At the DFT-PBEsol level, a Ga-on-B substitution (9-fold site) in V2MoB4 (Immm) (1 in 20) (remark: doubtful: it relaxed to a cell whose proportions differ from the given one's by over 8%) shows a density of states within about 0.4 eV of the Fermi energy of 0.424 states/eV per atom. At the DFT-PBEsol level, a neutral Co-site vacancy in W2Ru3Co3 (P-6m2) (24-atom cell) shows a density of states within about 0.4 eV of the Fermi energy of 0.997 states/eV per atom. According to HISS, Ti7Ni6 (R-3m) has a density of states within about 0.4 eV of the Fermi energy of 0.820 states/eV per atom. At the DFT-PBEsol level, MoCo3 (I4/mmm) shows a density of states within about 0.4 eV of the Fermi energy of 1.140 states/eV per atom, a spin polarization P close to the Fermi level of -15.43 % and a largest atomic spin magnetic moment of 0.957 μ_B. At the HISS level, Sr3CaAl8 (R3m) shows a density of states within about 0.4 eV of the Fermi energy of 0.445 states/eV per atom. According to DFT-HSE06, an Au-on-Ga substitution in CaZn2GaSi (I-4m2) (1 in 5) has a density of states within about 0.4 eV of the Fermi energy of 0.215 states/eV per atom. At the DFT-PBEsol level, a neutral Al vacancy in Hf3CrAl3Ge2 (P31m) (27-atom cell) shows a density of states within about 0.4 eV of the Fermi energy of 0.585 states/eV per atom, a spin polarization P close to the Fermi level of -16.08 %, a net spin magnetisation per cell of 1.835 μ_B and a largest atomic spin magnetic moment of 0.962 μ_B. According to DFT-r2SCAN, an Ir-on-Co substitution (site 2 of 3) in Sr2RuCo3Ge4 (C222) (1 in 9) has a density of states within about 0.4 eV of the Fermi energy of 0.506 states/eV per atom.